Calculated properties

We ran DFT (r2SCAN) on the (110) face of cubic barium lutetium tungsten oxide (Ba2LuWO6) (Fm-3m) (11.7 Å film) and found that its E_surf is 1.34 J/m2.
When tetragonal intermetallic Zr3Ti2Ag(101) surface (P4/mmm) (11.9 Å film) is calculated with MACE-MPA-0 (machine-learned potential), the E_surf is 1.52 J/m2.
We ran optB86b-vdW on the (010) face of orthorhombic chromium gallium antimonide (CrGa2Sb2) (Ibam) (17.5 Å film) (remark: doubtful: it includes the strain energy of another functional's geometry) and found that its E_surf is 0.56 J/m2.
When the (110) surface of TaRu2In (P4/mmm) (6.7 Å film) is calculated with PET-MAD-S 1.6 (machine-learned potential), the E_surf is 2.33 J/m2.
When the (001) face of tetragonal lead cadmium sulfide (Pb4CdS5) (I4/m) (8.8 Å film) is calculated with PET-OMat-S (machine-learned potential), the E_surf is 0.20 J/m2.
When the (010) surface of InGaAlP3 (Cc) (17.8 Å film) is calculated with HISS (remark: doubtful: it includes the strain energy of another functional's geometry), the E_surf is 0.95 J/m2.
We ran hybrid DFT (HSE06) on the (11-20) face of trigonal tantalum aluminum nitride (TaAlN2) (P3m1) (4.7 Å film) (remark: doubtful: it includes the strain energy of another functional's geometry) and found that its E_surf is 1.47 J/m2.
When the (10-10) surface of LaRh2NiGa4 (R-3m) (3.6 Å film) is calculated with DFT-PBEsol, the E_surf is 1.50 J/m2.